Q: What does r2SCAN+rVV10 give for the band of the symmetric Si-C stretch of CH3 bonded to Si (mixed with the symmetric Si-O stretch of O bonded to two Si; one mode per cell) at the reacting site before the step O-SiMe3* + AlMe3 → O-AlMe2* + SiMe4 (earlier: SiMe3(NMe2) binds at O-H and loses NMe2 as HNMe2) on α-cristobalite SiO2(101) with a single-silanol density of 4.9 nm⁻² (1.6 nm² cell) (remark: less sure, as it couples to atoms that were held)?
A: The contribution of the assigned motion to the band is 72 %.